trigonal CsTlTiCl6 in P3m1, No. 156 by PBE → single-crystal elastic constant C33 5.19 GPa, single-crystal elastic constant C44 1.16 GPa, Poisson's ratio (Voigt–Reuss–Hill average) 0.326, v_L (polycrystal) 1.810 km/s, S-wave velocity of the polycrystalline material 0.920 km/s, Debye temperature from elastic constants 96.21 K
tetragonal tungstia in P4/nmm, No. 129 by PBE → single-crystal elastic constant C33 165.1 GPa, single-crystal elastic constant C44 56.73 GPa, Poisson's ratio (Voigt–Reuss–Hill average) 0.256, v_L (polycrystal) 6.422 km/s, S-wave velocity of the polycrystalline material 3.679 km/s, Debye temperature from elastic constants 500.9 K; vs expt.: WO3 (phase not stated): Debye temperature 380 K (1 to 55 K, calorimetric, heat capacity)